Within HSE06 (relaxed in HSE06), one N atom replacing one O atom in a-InGaZnO$_{4}$ at a reduced density of 5.53 g/cm³ (at an O site originally bonded to Ga at 1.88 Å, Zn at 1.99 Å, Ga at 2.02 Å, In at 2.31 Å) (remark: a learned potential made the glass; not checked against measurements, and a related check on crystals missed; one site in one model) is found to have an E$_{CBM}$ - E(+/0) of 0.25 eV, an E$_{CBM}$ - E(0/−) of 1.39 eV, an E(+/−) - E$_{VBM}$ of 1.74 eV, an E(+/0) - E$_{VBM}$ of 2.31 eV and an E(0/−) - E$_{VBM}$ of 1.16 eV.